First-principles data

Compound, Space group, Case, Functional, Remark, Result
α-cristobalite SiO₂(101) surface with 4.9 single silanol groups per nm², -, "band of the bend of OH bonded to Si (the higher in wavenumber of 2 such; one mode per cell) at the reacting site after the step O-SiH3* + H2O → O-SiH2(OH)* + H2 (earlier: SiH3(NiPr2) binds at O-H and loses NiPr2 as HNiPr2), simulation cell of 1.6 nm²", rev-vdW-DF2, not checked against measurements; the product may have lower forms, out-of-plane IR intensity per cell 0.0 km/mol
aqueous-phase scission of the silicon–oxygen bond in Si(OSiH₃)(OH)₂-OSiH₃ (a molecular model for SiO₂) by H₂O₂ (whose oxygen–oxygen bond stays intact), -, "associative pathway, 3 additional explicit waters, etchant concentration 1 mol/L", ωB97M-V/SMD//B3LYP-D4, this method missed its lab check; the change with temperature is unreliable, Gibbs free energy of activation ΔG‡ at 80 °C for the greatest climb from the reactants or any previously reached minimum 94.4 kJ mol⁻¹; base-10 logarithm of the per-bond Eyring rate in s⁻¹ at 80 °C and an etchant concentration of 1 mol L⁻¹ -1.1
bare Ru(0001), -, "N atom (bonded to 2 C and Si, and to Ru of the surface; one of 3 alike) of intact adsorbed SiH(NMe2)3, coverage 0.99 per nm²", RPBE ΔSCF on r2SCAN+rVV10 geometries, "its lab check passed, but had no case like this; at best metastable, as a reacted form is lower", "N 1s BE (vs. E_F, one-point calibration to experiment) 399.66 eV"
amorphous InGaZnO4 (cooled at 270 K/ps), -, "In atom (bonded to 5 O; 3.92 Å from the defect) at an O vacancy (charge +2; the missing O was bonded to 2 In and 2 Zn; nearest metals In at 2.2 Å, In at 2.4 Å, Zn at 2.7 Å, Zn at 2.9 Å and Zn at 3.1 Å)", DFT (r2SCAN), "such values missed their lab check, which had only other elements; a learned potential made the glass", ¹¹⁵In quadrupole coupling C_Q (eQV_zz/h) 224 MHz; η (EFG) 0.87
α-Si3N4, P31c, interstitial Al, G₀W₀@r2SCAN + r2SCAN relaxation energies, a lower state may be missing; an unsure finite-size correction; the host's gap may be too narrow; not converged with the cell's size; not checked against measurements, triple donor level (3+/2+) above E_v 2.19 eV
gas-phase fragmentation of SeF₅⁺ to F⁺ and neutral SeF₄, -, -, ωB97M-V//ωB97X-D3(BJ), not checked against measurements, ΔE of dissociation at 0 K 7.81 eV
bare RuAl(110), -, "S atom (bonded to O and Cl, and to Al of the surface) of intact adsorbed SOCl2, coverage 1.00 per nm²", r2SCAN on r2SCAN+rVV10 geometries, "partly dissociated, with a bond stretched by over 18%; at best metastable, as a reacted form is lower", "Bader atomic charge q(S) in the electronic ground state 0.79 e; final-state Bader charge of S, including the core-hole charge 0.51 e; ΔN_Bader of the adsorbate (core-hole state minus ground state, overestimates charge transfer) 0.98"
monoclinic zirconia, #14, "Cl_O center, charge +2, spin 1/2, on the O site with 3 Zr at a mean 2.09 Å, about C1 symmetry, nucleus: Zr with 6 O at 2.02 to 2.33 Å and 1 Cl at 2.45 Å, 2.33 Å from the atom with the most spin", hybrid DFT (HSE06), this charge is never the stable one; the isotropic part lacks core polarization, "b(⁹¹Zr) (axial hf coupling, A∥ = a + 2b) -0.84 MHz"
intermediate in the aqueous cleavage of the Si-C bond of Si(OH)3-CH2SiH3 (a cluster model of SiC or SiCO) by OH⁻, -, "4 further explicit waters, etchant at 1 mol/L, associative path; at this point: adduct", ωB97M-V/SMD//B3LYP-D4, -, Wiberg bond index of the Si–C bond to the leaving group 0.73; partial charge on the central Si from IAO population analysis 1.76 e; IAO charge on the leaving C -1.10 e
TiSi2, Fddd, "Pd on Si's site, with a the shortest axis and c the longest", r2SCAN + defect scattering theory, not checked against measurements, "direction-averaged residual resistivity per atomic percent in the dilute limit 31.2 μΩ cm per at.%; a-axis residual resistivity per atomic percent in the dilute limit 28.2 μΩ cm per at.%; dρ_0,b/dc (c → 0) 30.2 μΩ cm per at.%; Δρ_0,c per at.% in the dilute limit 35.2 μΩ cm per at.%"
"thermal ALD of RhSi on Si-terminated MnP-type RhSi(011) (axes b < a < c) from RhCp(CO)2, then SiH2I2", -, "doses: 10 Pa for 2 s then 100 Pa for 10 s, with 5 s purges", a mean-field microkinetic model on rev-vdW-DF2 (worse than guessing on published processes), "this model missed its lab check; the model has no sink for the precursor's carbon, so any that stays limits growth; some by-products' volatility is assumed; no growth of RhSi, with solid C favoured; that may be false, as this functional puts deposition too far uphill; not yet steady", "net GPC (Rh, 100 °C) 0.00 atoms/nm²; net GPC (Si, 100 °C) 0.00 atoms/nm²"
dissociative electron attachment to gas-phase InClI yielding Cl⁻ and InI, -, -, r2SCAN-D4//ωB97X-D3(BJ), not checked against measurements, minimum energy thermochemically required for the reaction at 0 K -1.36 eV
H₂O + SiF(OH)(SiH₃)₂ → SiF(OH)₂(SiH₃) + SiH₄ (in water), -, "purely implicit solvation in pure water, undissociated molecules at 1 M", PBE0-D3(BJ)/SMD//B3LYP-D4, checked against only a few measurements, reaction Gibbs energy Δ_rG at 25 °C -108.7 kJ mol⁻¹
6-atom titanium nucleus on the clean TaC(100) surface, -, "lowest-energy structure found, unreacted with the surface", DFT (PBEsol), the same calculation in r2SCAN+rVV10 missed its lab check; its magnetic state differs between methods, "cluster binding energy per atom vs. separated adatoms on the surface (positive = bound) 1.09 eV; detachment energy of one atom to an isolated adatom 1.55 eV; energy per atom relative to the bulk metal 0.41 eV; binding energy per atom relative to free atoms (positive = bound) 5.41 eV; fragmentation energy, N → 4 + 2 atoms, both fragments adsorbed 1.29 eV; fragmentation energy, N → 3 + 3 atoms, both fragments adsorbed 2.27 eV"
molybdenum disilicide, #139, "free-standing (110) slab, 1.81 nm thick,, 8-atomic-layer slab, ordered O adsorption on the top side at a coverage of 5.6 × 10¹⁴ atoms/cm², conduction along [11̄1̄] at 300 K", PBEsol on rescaled r2SCAN geometries, not checked against measurements, width-normalised ballistic conductance for a chemical potential shift of -0.2 eV 5.32 G₀/nm; width-normalised ballistic conductance for a chemical potential shift of -0.1 eV 4.90 G₀/nm; width-normalised ballistic conductance for a chemical potential shift of +0.1 eV 6.94 G₀/nm; width-normalised ballistic conductance for a chemical potential shift of +0.2 eV 7.09 G₀/nm
gaseous Ru(Me-amd)2, -, "name: bis(N,N'-dimethylacetamidinato)ruthenium", r2SCAN-D4//ωB97X-D3(BJ), not checked against measurements; more diffuse functions might bind the anion more, anion VDE 0.38 eV